Computed values

We ran rev-vdW-DF2//r2SCAN+rVV10 on the reaction O-[C3H9Si]* + Ru(EtCp)2 → O-Ru(EtCp)* + [C3H9Si]EtCp (Ru(EtCp)2 = bis(ethylcyclopentadienyl)ruthenium) at a full inhibitor layer of (dimethylamino)trimethylsilane (bound by SiMe3(NMe2) + H* → SiC3H9* + C2H7N; 3.4 per nm²) on 2×1 reconstruction of Si(100) with one OH and one H coadsorbed on each dimer and OH at the same end of every dimer in a row (in-plane cell area 1.18 nm²) (remark: not checked against measurements; crowded by its periodic images; from a constrained structure, not a true saddle) and found that its E_a from the adsorbed state is 6.64 eV. We ran DFT-PBEsol on H atom adsorption on the (0001) surface of Ru (space group P63/mmc) (unreconstructed, with the B step (close-packed, with a triangular microfacet), on the vicinal (01-19) surface with terraces 10.5 Å wide on average, between A and B steps in turn, one H per 8.1 Å of step, with H at the step, in an hcp hollow, bonded to 1 Ru of the step's foot and 2 Ru of the terrace) and found that its vertical distance above the unrelaxed step edge is -1.11 angstrom, its lateral offset from the unrelaxed step edge toward the lower terrace is 2.41 angstrom and its closest H-Ru contact is 1.87 angstrom. We ran r2SCAN+rVV10 on the reaction Ru(EtCp)2 → C14H17Ru* + H* (by C-H scission; Ru(EtCp)2 = bis(ethylcyclopentadienyl)ruthenium) at a full inhibitor layer of 2,2,6,6-tetramethyl-3,5-heptanedione (enol) (bound by Hthd → C11H19O2* + ½ H2; 1.3 per nm²), less one molecule per cell, on bare copper(111) (in-plane cell area 1.48 nm²) (remark: an unconfirmed saddle; the inhibitors move aside, over an unknown barrier) and found that its partial charge of the reacting Cu atom at the transition state from Bader analysis is 0.17 e, its partial charge of the reacting C atom at the transition state from Bader analysis is -0.34 e and its partial charge of the reacting H atom at the transition state from Bader analysis is -0.14 e. We ran PBE0-D3(BJ)/SMD//B3LYP-D4 on Ge–H bond cleavage in the germanium cluster model GeH(GeH3)2-H by HF2⁻ in aqueous solution (4 additional explicit water molecules, 1 M etchant, direct pathway without adduct formation) (remark: this method missed its lab check; the change with temperature is unreliable; ωB97M-V's barriers for Ge and SiGe are far above those from measured etch rates) and found that its log10 of the Eyring rate constant per bond (s⁻¹) at 80 °C and 1 M etchant is -8.2.